Computed values

With LC-ωPBE-D3(BJ)/SMD//B3LYP-D4, we obtain for the aqueous oxidation of the Si-H bond of SiH-H on an edge of a ten-atom cage cut from silicon and capped with H, as on a (100) face (a cluster model of silicon) by H2O2 with HF (3 further explicit waters, etchant at 1 mol/L, its parts already together, one-step oxidation) (remark: this method missed its lab check) a Gibbs free energy of the reactant complex relative to the separated reactants at 25 °C of 24.0 kJ mol⁻¹, a transition-state free energy at 25 °C referenced to infinitely separated reactants (Si–O and H–O bonds formed, Si–H and O–O bonds broken, 4 H transferred) of 157.1 kJ mol⁻¹ and a Gibbs free energy of the product complex relative to the separated reactants at 25 °C of -396.4 kJ mol⁻¹.
Calculations on a Ga atom (bonded to 4 O; 2.84 Å from the defect) at interstitial H (charge -1; as H on metal; nearest metals Ga at 1.5 Å, In at 2.5 Å, Ga at 2.8 Å, Ga at 2.9 Å and Ga at 3.2 Å) in amorphous In-Ga oxide (In:Ga = 1:5) with DFT-r2SCAN (remark: not checked against measurements; a learned potential made the glass; usually not the lowest form at this charge; without the cell's charged background, about 0.2 eV higher per unit of positive charge; with the core hole its sign may differ) yield an initial-state ΔBE(Ga 1s) vs. the Ga mean in the defect-free film of 0.10 eV and an initial-state Ga 1s core-level binding energy shift relative to the same atom in the defect-free structure of 0.09 eV.
Calculations on the reaction NiCp2* → Ni(Cp)* + (Cp)* on Ni/Si-terminated NiSi(111) precovered with 7.8 Ni per nm² (surface cell area 1.54 nm²) with rev-vdW-DF2 (remark: this method missed its lab check on clean surfaces' barriers; it binds differently on the clean surface; the clean surface's value is doubtful) yield a transition-state destabilization relative to the clean surface, both energies referenced to the gas (positive = less stable) of -2.72 eV.
Calculations on an I atom (in I3Si; bonded to Si, and to Hf of the surface) of reacted SiI4 (split into I3Si (on Hf and O) and I (on Hf)) on hydroxylated monoclinic HfO2(-111), with 2.3 terminal OH and 2.3 bridging OH per nm² (coverage 0.76 per nm²) with r2SCAN+rVV10 (remark: other products may be lower) yield an I-Si bond distance of 2.46 Å, an adsorbate–surface I–Hf bond length of 3.30 Å and a vertical distance above the highest heavy atom of the adsorbate-free surface of 1.6 Å.
Calculations on ZnTe (F-43m) at a substitutional Li doping level of 2.8×10²⁰ cm⁻³ (Zn-site dopant fraction x = 1.56%) (periodically arranged neutral impurities, cell dimensions from r2SCAN+rVV10 for the undoped crystal, no spin-orbit interaction) with LAK on r2SCAN geometries (remark: the same calculation in HSE06 missed its lab check) yield a computed doping-induced band gap change between the host-like band edges of 0.000 eV.
With HSE06-D3(BJ)//r2SCAN+rVV10, we obtain for the reaction H2(g) + CH3* → H* + CH4(g) (exchange with a surface group; the molecule's H atom bonds to the surface group's C atom, and the rest of the molecule stays on the surface) at a surface In atom on otherwise clean (10-10)-oriented InN surface (H on an adjacent N, 1.61 nm² surface cell) (remark: not checked against measurements) an adsorption energy of the reactant before it reacts (negative values mean binding) of -0.19 eV, an energy change on going from the separated reactants to the separated products of 0.12 eV, a reaction energy excluding product desorption (separated reactants to adsorbed products) of -0.25 eV and a desorption energy of the gas-phase product of 0.37 eV.
Calculations on F at a subsurface interstitial site of the Si-terminated hexagonal-phase MoSi2(10-11) surface (weakest-bound F at 9.8 atoms/nm² (7/cell), most stable subsurface site at depth ≤ 2.15 Å, others still adsorbed) with BEEF-vdW on rescaled rev-vdW-DF2 geometries (remark: the same calculation in rev-vdW-DF2 missed its lab check on pure metals; a whole plane shifted sideways, so it may depend on the slab's size; reference state: metastable, as a structure with a displaced host atom lies lower) yield an energy referenced to fluorine adsorbed on the surface of 4.04 eV.
Calculations on an N atom (bonded to 2 N at 1.45 Å with an angle of 119°; 0.7 Å from the defect's centre; 3.5 Å into the GaN from the interface at the Ga face (0001) of GaN) at a Ga vacancy (charge +2; spin moment 1 μB; 3.4 Å into the GaN from the interface at the Ga face (0001) of GaN) in a stack of Al2O3/GaN(0001) with DFT-HSE06 (remark: one small model of the interface; the glass has partly ordered; includes a wider rearrangement of the stack; atoms move off their sites) yield a ground-state intrinsic atomic orbital (IAO) charge on the nitrogen atom of -0.06 e.